- the gas-phase dissociative electron attachment e⁻ + WBr6 → WBr5 + Br⁻: PBE0-D3(BJ)//ωB97X-D3(BJ) (remark: not checked against measurements) thermochemical onset at 0 K -1.81 eV
- gas-phase dissociative ionization e⁻ + InMe2(OH) → InMe2⁺ + OH + 2 e⁻: B2GP-PLYP-D3(BJ)//ωB97X-D3(BJ) (remark: not checked against measurements) thermochemical onset at 0 K 9.76 eV
- EI fragmentation Mo(CO)$_{2}$ + e⁻ → [CO]⁺ + Mo(CO) + 2e⁻ (gas phase): ωB97M-V//ωB97X-D3(BJ) (remark: not checked against measurements; a ground state's spin is unsure) thermochemical onset at 0 K 15.81 eV
- ZrCl$_{2}$(NCO)⁺ formation from gas-phase ZrCl$_{3}$(NCO) (e⁻ + ZrCl$_{3}$(NCO) → ZrCl$_{2}$(NCO)⁺ + Cl + 2e⁻): ωB97M-V//ωB97X-D3(BJ) (remark: not checked against measurements) thermochemical onset at 0 K 12.56 eV